Calculated properties

[Ge(C2H5NO2)(OH)(H2O)]⁺ in aqueous solution, trigonal pyramidal, singlet, ligand bound by 1 carboxyl O, protonated at amine N; ligand, in any protonation state: glycinate; B3LYP-D4/C-PCM with no outer waters; bond length r(O-H) at the H bearing the most positive charge: 0.974 Å; zero-point energy: 318.3 kJ/mol; Ge coordination number: 3
aqueous [Pb(CH2N5)(OH)(H2O)3], roughly square pyramidal, singlet, ligand bound by 1 ring N; ligand, in any protonation state: 5-aminotetrazolate; B3LYP-D4/C-PCM with no outer waters; bond length r(O-H) at the H bearing the most positive charge: 0.970 Å; zero-point energy: 355.5 kJ/mol; Pb coordination number: 5
[Pt(C3H4N2)(OH)4(H2O)]⁰(aq), octahedral, singlet, ligand bound by 1 ring N, protonated at ring N; ligand, in any protonation state: pyrazole; B3LYP-D4/C-PCM with no outer waters; bond length r(O-H) at the H bearing the most positive charge: 0.975 Å; zero-point energy: 401.5 kJ/mol; Pt coordination number: 6
[MoO(C2H3O2)(OH)2(H2O)2]⁰(aq), distorted octahedral, doublet, ligand bound by 1 carboxyl O; ligand, in any protonation state: acetate; B3LYP-D4/C-PCM with no outer waters; bond length r(O-H) at the H bearing the most positive charge: 0.973 Å; zero-point energy: 341.1 kJ/mol; Mo coordination number: 6
[VO(C3H2O4)(H2O)3]⁰(aq), distorted octahedral, doublet, ligand bound by 2 carboxyl O; ligand, in any protonation state: malonate; B3LYP-D4/C-PCM with no outer waters; bond length r(O-H) at the H bearing the most positive charge: 0.972 Å; zero-point energy: 348.2 kJ/mol; V coordination number: 6